Simulation summary

DD-RSH-CAM predicts that Rb$_{2}$PbO$_{3}$ in Pnma has a theoretical largest gap near E$_{F}$ of 4.232 eV and a theoretical ε(lowest unoccupied) − ε(highest occupied) of 4.232 eV.
optB88-vdW gives WMoS$_{3}$Se in Imm2 a theoretical largest gap near E$_{F}$ of 0.685 eV and a theoretical ε(lowest unoccupied) − ε(highest occupied) of 0.685 eV.
PBEsol gives tavorite LiFeSO4F in P-1 a theoretical largest gap near E$_{F}$ of 1.421 eV and a theoretical ε(lowest unoccupied) − ε(highest occupied) of 0.121 eV.
HSE06 gives Ga$_{7}$SeN$_{8}$ in Cm (distant dopant pair) a theoretical largest gap near E$_{F}$ of 1.754 eV, a theoretical ε(lowest unoccupied) − ε(highest occupied) of 1.754 eV and a pair interaction energy E$_{int}$ (negative values indicate attraction) of -0.944 eV.